First-principles data

Calculations on a shorted thin-film capacitor of wurtzite-structured Al0.75Y0.25N(0001) with N-terminated HfN(111) as top and bottom electrodes (interface with P oriented away from the electrode, 8 cation planes in the film, ordered zigzag chains of minority cations, film's in-plane lattice imposed on NaCl-type HfN, abrupt monodomain model) with r2SCAN+rVV10 (remark: not checked against measurements; an electrode reconstructed; the film reconstructed here) yield a distance from the film's outermost cations to the electrode's first plane of 3.19 Å, a buckling of the electrode's first plane of 0.15 Å, a Bader charge of the nearer half of the electrode of 3.17 e/nm², a mean Bader charge of the film's outermost N of -2.15 e and a greatest height of the film's N beyond its outermost cations of 0.55 Å. Calculations on a shorted capacitor of polar (Pca21) Hf0.5Zr0.5O2 (001) between Si-ended CoSi2(001) electrodes (8 cation planes thick, ordered alloy, fluorite-type CoSi2 strained to fit the film, abrupt single-domain model, polarization counted from cubic fluorite, with 1 O added for each outermost cation at its top interface, polarized away from the top interface, at the interface that the polarization points away from) with r2SCAN+rVV10 (remark: not checked against measurements; the electrode is strained by up to 5.1%) yield a distance from the film's outermost cations to the electrode's first plane of 2.99 Å, a buckling of the electrode's first plane of 0.03 Å, a Bader charge of the nearer half of the electrode of 15.28 e/nm², a mean Bader charge of the film's outermost O of -1.53 e and a greatest height of the film's O beyond its outermost cations of 1.84 Å.